Computed values

Ta6FeGa in Pm-3 was studied in r2SCAN meta-GGA, where its shear modulus of elasticity equals 95.8 GPa, its tensile modulus equals 246 GPa, its ν equals 0.29, its D_calc equals 15 g/cm3, its B equals 192 GPa and its universal anisotropy index (5G_V/G_R + K_V/K_R − 6) equals 0.51. Within r2SCAN meta-GGA, Pt2Ga2O7 in Fd-3m is found to have a r²SCAN bandgap excluding SOC of 3.17 eV.